crystal, case, method, remark, C 1s XPS peak shift toward higher binding energy relative to the mean line inside defect-free 4H-SiC [eV]
model 3 of SiO2 on polar 4H-SiC surfaces, C atom (bonded to 4 Si at 1.83 to 2.06 Å; 1.8 Å from the defect's centre; 1.1 Å into the 4H-SiC from the interface at the Si face (0001) of 4H-SiC) at a Si dangling bond (backed by three C) (charge +1; 1.0 Å into the 4H-SiC from the interface at the Si face (0001) of 4H-SiC) in a stack, HSE06 ΔSCF, atoms' shifts narrowly missed their lab check; one small model of the interface, 1.43